Computed values

ZnAs (P21/c), temperature: 300, bands: hse06, carriers: electrons, doping: 19
functional: strained cells' levels (r2SCAN, without spin-orbit coupling)
deformation potential Ξ of the conduction band: 3.1 eV

Ag1 Sc1 Te2 (P3m1, No. 156), temperature: 900, bands: hse06, carriers: electrons, doping: 19
functional: strained cells' levels (r2SCAN, without spin-orbit coupling)
deformation potential Ξ of the conduction band: 1.4 eV

Pd1 S2 (P2$_{1}$/c, No. 14), temperature: 600, bands: hse06, carriers: electrons, doping: 19
functional: strained cells' levels (r2SCAN, without spin-orbit coupling)
deformation potential Ξ of the conduction band: 3.6 eV

Hf1 N4 Sr2 Zr1 (R$\bar{3}$m, No. 166), temperature: 300, bands: hse06, carriers: electrons, doping: 19
functional: strained cells' levels (r2SCAN, without spin-orbit coupling)
deformation potential Ξ of the conduction band: 4.6 eV

2H-MoTe$_{2}$
functional: strained cells' levels (r2SCAN, without spin-orbit coupling)
deformation potential Ξ of the conduction band: 1.7 eV

Ag2ZnGeTe4 (I-4), temperature: 300, bands: hse06, carriers: electrons, doping: 19
functional: strained cells' levels (r2SCAN, without spin-orbit coupling)
deformation potential Ξ of the conduction band: 4.9 eV

As2 Ba1 Ge2 (P4$_{2}$mc, No. 105), temperature: 300, bands: hse06, carriers: electrons, doping: 19
functional: strained cells' levels (r2SCAN, without spin-orbit coupling)
deformation potential Ξ of the conduction band: 0.8 eV

Sb2 Se3 (P2$_{1}$/m, No. 11), temperature: 600, bands: hse06, carriers: electrons, doping: 19
functional: strained cells' levels (r2SCAN, without spin-orbit coupling)
deformation potential Ξ of the conduction band: 3.4 eV